Calculated properties

[transition-state theory on rev-vdW-DF2//r²SCAN+rVV10] hydroxylated monoclinic ZrO2(-111), with 4.5 bridging OH per nm², reaction C4H10O3P* + H2 → BuPO3H2 + H* at a full inhibitor layer of butylphosphonic acid (bound by BuPO3H2 + OH* → PC4H10O3* + H2O; 4.5 per nm²), 1.33 nm² cell, gas at 10 Pa (remark: r2SCAN+rVV10 missed its lab check on layers' densities and losses; an unconfirmed saddle; other bonds change too; the reference surface relaxed to a lower form; the saddle may be that of another motion; with estimated vibrations): log10 of the net rate per site in s⁻¹, ignoring competing reactions (150 °C) = -28.9, log10 of the net rate per site in s⁻¹, ignoring competing reactions (250 °C) = -22.8, log10 of the net rate per site in s⁻¹, ignoring competing reactions (350 °C) = -18.7, log10 of the net rate per site in s⁻¹, ignoring competing reactions (450 °C) = -15.7
[DFT (r2SCAN)] RhSi [Pnma], free-standing 0.31 nm thick (010) film, 2 atomic layers, 300 K, current along [001] (remark: not checked against measurements; very sensitive to the Fermi level): ballistic conductance per width (Fermi level shifted by -0.2 eV) = 3.77 G₀/nm, ballistic conductance per width (Fermi level shifted by -0.1 eV) = 3.46 G₀/nm, ballistic conductance per width (Fermi level shifted by +0.1 eV) = 1.72 G₀/nm, ballistic conductance per width (Fermi level shifted by +0.2 eV) = 2.50 G₀/nm
[scalar-relativistic MP2] an isolated pair of neutral Ar and Rb atoms, lowest electronic state found, relative to the separate atoms (remark: not checked against measurements): interaction energy (1.5 Å apart) = 27.62 eV, interaction energy (1.6 Å apart) = 20.32 eV, interaction energy (1.8 Å apart) = 10.84 eV, interaction energy (2 Å apart) = 5.638 eV, interaction energy (2.2 Å apart) = 2.868 eV, interaction energy (2.4 Å apart) = 1.438 eV
[rev-vdW-DF2] adsorbed Ir(PF3)3 on Ir(111) (remark: this method missed its lab check; some starts fell apart, so it may be short-lived): formation energy (against Ir(s), HF(g), PH3(g) and H2(g)) = -7.99 eV